{"formula": "AlCl* -> Al* + Cl* on Al/Ru-terminated RuAl (110)", "xc": "harmonic transition-state theory on RPBE//rev-vdW-DF2", "log10 of the forward rate constant in s⁻¹ (200 °C)": 2.5, "log10 of the forward rate constant in s⁻¹ (300 °C)": 4.2, "log10 of the forward rate constant in s⁻¹ (400 °C)": 5.5, "log10 of the backward rate constant in s⁻¹ (300 °C, per site at unit coverages)": 11.2, "log10 of the reaction probability per collision from the gas (300 °C)": 0.0}
{"formula": "wurtzite GaN", "sg": "P63mc", "case": "Li on Ga's site next to Mn on Ga's site, charge 0, spin 1, about Cs symmetry, nucleus: Mn with 4 N at 1.71 to 1.84 Å, part of the defect and with the most spin", "xc": "PBEsol on HSE06 geometries", "net spin on the atom (in its Voronoi cell) [electrons]": 1.754}
{"formula": "Mg-doped antipolar orthorhombic Pbca Hf₀.₅Zr₀.₅O₂ with 6.25% Mg on the cation sites and 3.12% charge-compensating O vacancies on the O sites", "case": "film constrained in plane to the (111) net of the polar phase, biaxially strained by +2%, own lowest-energy orientation, alloy modeled by one Hf₁₅Zr₁₅Mg₂O₆₂ SQS", "xc": "r2SCAN+rVV10", "mean Bader charge of Mg [e]": 1.77, "mean Bader charge of Hf [e]": 2.73, "mean Bader charge of Zr [e]": 2.69, "mean Bader charge of O [e]": -1.37}
{"formula": "amorphous indium zinc oxide with an atomic In:Zn ratio of 1:3", "case": "In atom (bonded to 5 O; 3.70 Å from the defect) at an O vacancy with one H 3.5 Å away (charge -1; as H on metal; the missing O was bonded to 1 In and 3 Zn; the metals nearest to the vacant site are Zn at 1.5 Å, Zn at 2.0 Å, Zn at 2.1 Å, In at 2.1 Å and In at 3.5 Å)", "xc": "HSE06 on r2SCAN geometries", "remark": "such values missed their lab check, which had only other elements; a learned potential made the glass; it may ionize in a larger cell; metals trap two of the electrons, and in HSE06 such forms are almost never as stable as charge +1", "quadrupole coupling C_Q of ¹¹⁵In [MHz]": -173}
{"formula": "O vacancy close to the Ge(001)/HfO₂ interface", "case": "within the amorphous HfO₂ layer, 4.6 Å from its boundary with the upper (001) face of Ge (interface 1), bonded neighbors of the site: 3 Hf", "xc": "r²SCAN", "remark": "one site in one model; shallow levels aren't counted; includes a wider rearrangement of the stack; a lower structure may be missing", "stable charge across the gap of Ge [e]": 2}
{"formula": "3C-SiC", "case": "Rh incorporated on the Si sublattice (Rh_Si), 3C polytype, charge 0, spin 1/2, about C3v symmetry, nucleus: Si with 4 C at 1.86 to 1.89 Å, 3.1 Å from the atom with the most spin, mean of 3 alike", "xc": "DD-PBE0 on HSE06 geometries", "remark": "the isotropic part lacks core polarization", "isotropic ²⁹Si hyperfine coupling a [MHz]": 10.9, "axial ²⁹Si hyperfine coupling b (A∥ = a + 2b) [MHz]": -0.32}
{"formula": "amorphous InGaZnO_x (In/Ga/Zn molar ratio 2/1/3)", "case": "Zn atom (bonded to 3 O; to 4 O without the defect; 1.66 Å from the defect) at an O vacancy holding one H (charge -1; as H on metal; the missing O was bonded to 1 In, 1 Ga and 1 Zn; nearest metals Zn at 1.7 Å, Ga at 1.7 Å, In at 2.3 Å, In at 2.8 Å and Zn at 3.2 Å)", "xc": "LAK on r2SCAN geometries", "remark": "such values missed their lab check; a learned potential made the glass; it may ionize in a larger cell; metals trap two of the electrons, and in HSE06 such forms are almost never as stable as charge +1; the sign means little, as η is near 1", "quadrupole coupling C_Q of ⁶⁷Zn [MHz]": 11.8}
{"formula": "Ti₂AlC", "sg": "#194", "case": "migration of the P interstitial, along the fastest axis, which lies in the (001) plane, P2 pressure of 1 bar, dilute-solution approximation, ignoring compound phases", "xc": "PBEsol + harmonic transition-state theory on rescaled r2SCAN geometries and vibrations", "remark": "not checked against measurements; beyond the dilute limit, so only a formal value", "log10 of the permeability in atoms/(m s) (100 °C)": 34.9, "log10 of the permeability in atoms/(m s) (400 °C)": 27.3, "log10 of the permeability in atoms/(m s) (800 °C)": 23.8}
{"formula": "wurtzite AlN", "case": "Co incorporated on the Al sublattice (Co_Al), total spin moment of 4 μB in the 0 charge state and 3 μB in the -1 charge state", "xc": "r²SCAN", "remark": "this method missed its lab check", "transition level above valence band (0/-1) [eV]": 1.86, "transition level below conduction band (0/-1) [eV]": 3.05}
{"formula": "structurally rearranged, initially clean (001) face of monoclinic ZrO₂ that has adsorbed 5.6 HCl molecules per square nanometer", "case": "reaction HCl(g) → HCl(surface, split or whole), 1.07 nm² surface cell", "xc": "HSE06//r2SCAN+rVV10", "remark": "not checked against measurements; a rebuilt layer, which a real surface needn't reach", "mean reaction energy (from zero up to this coverage) [eV]": -1.37, "mean reaction energy (from 2.8 per nm² up to this coverage) [eV]": -0.99}
{"formula": "RhAl", "sg": "#221", "case": "vacancy-mediated Zr diffusion, Al-site substitutional–vacancy pair, vacancy also on the Al site", "xc": "RPBE on r2SCAN geometries", "remark": "not checked against measurements; activation energies built on it missed their lab check", "migration barrier (in all three dimensions) [eV]": 2.19, "top of the highest hop in which the guest moves (above the lowest guest-vacancy pair) [eV]": 2.19}
{"formula": "FeCl₂(101̄4)", "case": "reaction Fe* + 2 Cl* + Hhfac(g) → Fe vacancy + FeCl(hfac)(g) + HCl(g) at a top Fe atom (originally bonded to 5 Cl), 1.50 nm² surface cell", "xc": "RPBE//r2SCAN+rVV10", "remark": "r2SCAN+rVV10 missed its lab check on which materials etch; includes a rearrangement of the surface; its electronic state is in doubt; the vacancy's form may be peculiar to r2SCAN+rVV10", "overall reaction energy per atom removed [eV]": 0.01}
{"formula": "amorphous In-Ga oxide (In:Ga = 1:2)", "case": "In atom (bonded to 6 O; to 5 O without the defect; 3.51 Å from the defect) at interstitial H (charge -1; as H on metal; nearest metals Ga at 1.7 Å, In at 2.1 Å, Ga at 2.5 Å, Ga at 3.1 Å and Ga at 3.4 Å)", "xc": "r²SCAN", "remark": "not checked against measurements; a learned potential made the glass; usually not the lowest form at this charge; without the cell's charged background, about 0.2 eV higher per unit of positive charge; with the core hole its sign may differ", "initial-state In 1s binding-energy shift (relative to its element's mean in the defect-free film) [eV]": 0.32, "initial-state In 1s binding-energy shift (relative to the same atom without the defect) [eV]": 0.03}
{"formula": "SiH2(NEt2)2 adsorbed on Ge(100)-(2×1), with one Cl on each dimer atom", "case": "non-dissociative adsorption, θ = 0.39 nm⁻²", "xc": "r2SCAN+rVV10", "shortest nonbonded distance from adsorbate Si to surface Cl [Å]": 3.42}
{"formula": "ClF3 adsorbed on fluorinated bixbyite In2O3(111), with 3.4 bridging F per nm²", "case": "coverage 0.56 per nm², reacted: split into FCl (on O) and 2 × F (on In), 2 Cl-F bonds opened", "xc": "HSE06-D3//r2SCAN+rVV10", "remark": "not checked against measurements; other products may be lower", "reactive adsorption energy from the gas (negative if exothermic) [eV]": -2.75}
{"formula": "amorphous gallium zinc oxide with an atomic Ga:Zn ratio of 1:5", "case": "O atom (bonded to 3 Zn; to 4 Zn without the defect; 3.32 Å from the defect) at interstitial H (charge -1; as H on metal; nearest metals Zn at 1.7 Å, Zn at 1.7 Å, Ga at 2.9 Å, Zn at 3.2 Å and Zn at 3.2 Å)", "xc": "r²SCAN", "remark": "not checked against measurements; a learned potential made the glass; usually not the lowest form at this charge; without the cell's charged background, about 0.2 eV higher per unit of positive charge; with the core hole its sign may differ", "initial-state O 1s binding-energy shift (relative to its element's mean in the defect-free film) [eV]": -0.60, "initial-state O 1s binding-energy shift (relative to the same atom without the defect) [eV]": -0.60}